## non-crystalline Ga-Zn oxide of metal composition Ga:Zn = 1:1, O atom (bonded to 3 Ga; 3.17 Å from the defect) at interstitial H (charge -1; as a hydroxyl; nearest metals Ga at 2.4 Å, Zn at 2.4 Å, Ga at 2.7 Å, Ga at 2.8 Å and Ga at 2.8 Å)
DFT (r2SCAN) results
remark: such values missed their lab check; a learned potential made the glass; metals trap two of the electrons, and in HSE06 such forms are almost never as stable as charge +1; includes a lasting rearrangement of the glass
oxygen-17 quadrupolar coupling C_Q: 5.10 MHz
quadrupole asymmetry parameter η: 0.39

## substitutional lithium on an tantalum site in a-Ta50Si20N30, mean over sites
DFT (r2SCAN) results
remark: not checked against measurements; a learned potential made the glass; some hops end in hardly any well; only 2 sites gave a value; sites were chosen for an easy hop of the host's atom
vacancy exchange barrier with a neighboring Ta vacancy: 0.28 eV
ΔQ relative to Ta self-diffusion (ΔE_m − E_b, vacancy mechanism, E_b > 0 for attraction): -1.53 eV